First-principles data

DFT-PBEsol gives a (010)-oriented In1 O4 W1 surface (No. 65) (thickness t = 3.5 Å) a surface energy of 0.7 J/m2. EAM (force field) gives the (110) surface of TaPt5 (C2/m) (14.1 Å film) a surface energy of 2.2 J/m2. MS2 gives a (10-10)-oriented Bi1 Ga1 Te2 surface (No. 166) (thickness t = 7.6 Å) (remark: doubtful: it includes the strain energy of another functional's geometry) a surface energy of 0.4 J/m2. DFT (LDA) predicts that a (11-20)-oriented rubidium hexafluorohafnate surface (No. 164) (thickness t = 12.2 Å) (remark: doubtful: it includes the strain energy of another functional's geometry) has a surface energy of 0.4 J/m2. PET-OMat-S (machine-learned potential) predicts that a (110)-oriented Al4 Fe5 W1 surface (No. 123) (thickness t = 8.1 Å) has a surface energy of 2.1 J/m2. r2SCAN+SOC gives a (10-11)-oriented Ag1 Pt1 surface (No. 164) (thickness t = 9.3 Å) (remark: doubtful: it includes the strain energy of another functional's geometry) a surface energy of 1.5 J/m2. DFT-PBEsol gives a (11-20)-oriented N2 S1 Sb1 Ti4 surface (No. 187) (thickness t = 4.8 Å) a surface energy of 1.7 J/m2. HISS+SOC predicts that the (001) surface of RuSbAs (P21/c) (11.4 Å film) (remark: doubtful: it includes the strain energy of another functional's geometry) has a surface energy of 2.2 J/m2. DFT-r2SCAN predicts that a (100)-oriented ordered In0.6Ga0.4Te surface (No. 12) (thickness t = 10.9 Å) has a surface energy of 0.3 J/m2. DFT-PBEsol gives a (110)-oriented As1 La2 Se1 surface (No. 123) (thickness t = 15.2 Å) a surface energy of 0.6 J/m2. DFT-r2SCAN predicts that the (11-20) surface of LaZnSi (P63/mmc) (6.3 Å film) has a surface energy of 1.3 J/m2. DFT-HSE06 gives the (010) surface of MgHg2Te3 (Imm2) (6.9 Å film) a surface energy of 0.2 J/m2.